Computed values

r2SCAN meta-GGA predicts that Co₂Cr₂NiPt₃ in #69 (remark: doubtful: the cell isn't fully relaxed) has a B_0 of 102 GPa.

PET-OMat-S (machine-learned potential) predicts that Fe₂PdPt in #123 has a B_0 of 120 GPa.

DFT (PBEsol) predicts that CdCuGaS₃ in #8 has a B_0 of 76 GPa.

PET-OMAD-S (machine-learned potential) gives Cu₂GaY₂ in #71 a B_0 of 80 GPa.

MACE-MPA-0 (machine-learned potential) gives Ti3VS8 in Immm (remark: doubtful: the cell is unstable against strain in DFT) a B_0 of 76 GPa.

PET-MAD-S 1.6 (machine-learned potential) gives Al₂MoO₆ in #136 a B_0 of 226 GPa.

PET-OMat-S (machine-learned potential) predicts that Fe₈Ir in #139 has a B_0 of 50 GPa.

PET-MAD-S 1.6 (machine-learned potential) predicts that Pd5Sn in R32 has a B_0 of 150 GPa.

r2SCAN meta-GGA gives Al₃Li₂Ni₃Sc₃Zn in #44 a B_0 of 102 GPa.

DFT (PBEsol) predicts that Y4IrAg3 in P4/mmm has a B_0 of 87 GPa.

rVV10 predicts that S₇Sn₂TeW₂ in #1 has a B_0 of 31 GPa.

DFT (PBEsol) gives C₄NOZr₆ in #12 a B_0 of 237 GPa.

SevenNet-l3i5 (machine-learned potential) predicts that SrPdF6 in R-3m has a B_0 of 50 GPa.

rVV10 predicts that S₃Sb₂Sc₂Se₃ in #6 has a B_0 of 35 GPa.

DFT (PBEsol) gives Ag₇AuCu in #149 a B_0 of 129 GPa.

PET-OMat-S (machine-learned potential) gives Cs₂Ni₃Te₄ in #69 a B_0 of 16 GPa.

MACE-MPA-0 (machine-learned potential) gives GeHf₃N₂ in #194 a B_0 of 194 GPa.

PET-OMat-S (machine-learned potential) gives I₃K₂Na in #71 a B_0 of 11 GPa.

PET-MAD-S 1.6 (machine-learned potential) predicts that Bi₂Rh₂Y in #59 has a B_0 of 92 GPa.

MACE-MPA-0 (machine-learned potential) predicts that Br₄CoCu₂ in #121 has a B_0 of 18 GPa.

DFT (PBEsol) predicts that Cl₆Rb₃Rh in #164 has a B_0 of 9 GPa.

r2SCAN meta-GGA gives Co₃Ge₂Si in #164 a B_0 of 193 GPa.

DFT (PBEsol) predicts that Pd8AgZn2 in Immm has a B_0 of 167 GPa.

PET-OMat-S (machine-learned potential) gives L12 MgPt₃ a B_0 of 180 GPa.